| Crystal | Space group | System | Theory | Surface energy [J/m²] |
|---|---|---|---|---|
| CaIrIn2Ga2(101) | #51 | top layer half a layer of Ga, then Ca | r²SCAN | 1.04 |